Simulation summary

According to CCSD(T)//ωB97X-D3(BJ), the electron-induced loss of a singly charged oxygen cation from gas-phase ReO₂F leaving neutral ReOF and 2 free electrons (remark: not checked against measurements; a large triples correction) has a thermodynamic threshold energy at 0 K of 20.46 eV. At the ωB97M-V//ωB97X-D3(BJ) level, the gas-phase dissociative electron attachment e⁻ + InH3(PMe3) → InH3⁻ + PMe3 (remark: not checked against measurements) shows a thermodynamic threshold energy at 0 K of 0.32 eV. According to r²SCAN-D4//ωB97X-D3(BJ), the gas-phase dissociative electron attachment e⁻ + GeH(OMe) → Ge(OMe)⁻ + H (remark: not checked against measurements) has a thermodynamic threshold energy at 0 K of 2.01 eV. According to ωB97M-V//ωB97X-D3(BJ), the gas-phase dissociative electron attachment e⁻ + WSF2 → WF2 + S⁻ (remark: not checked against measurements; unsure, as CCSD(T) disagrees; a ground state's spin is unsure) has a thermodynamic threshold energy at 0 K of 2.97 eV. At the r²SCAN-D4//ωB97X-D3(BJ) level, the electron-induced loss of a singly charged chlorine cation from gas-phase ZnCl₂(OH₂) leaving neutral ZnCl(OH₂) and 2 free electrons (remark: not checked against measurements) shows a thermodynamic threshold energy at 0 K of 17.55 eV. At the CCSD(T)//ωB97X-D3(BJ) level, the gas-phase dissociative ionization e⁻ + MgBr(NH2) → Mg(NH2)⁺ + Br + 2 e⁻ (remark: not checked against measurements) shows a thermodynamic threshold energy at 0 K of 11.31 eV. According to r²SCAN-D4//ωB97X-D3(BJ), the gas-phase dissociative ionization e⁻ + PhOMe → C7H7O (SMILES [CH2]Oc1ccccc1) + H⁺ + 2 e⁻ (parent molecule: anisole) has a thermodynamic threshold energy at 0 K of 17.53 eV. At the r²SCAN-D4//ωB97X-D3(BJ) level, dissociative electron attachment to gas-phase CBrI₃ yielding CI₃⁻ + Br (remark: not checked against measurements) shows a thermodynamic threshold energy at 0 K of -0.43 eV.